formula, symmetry, case, method, density of states within about 0.4 eV of the Fermi level [states/eV per atom]
V₆Cr₂Mo₃In, No. 71, at 3 GPa, DFT-PBEsol, 0.807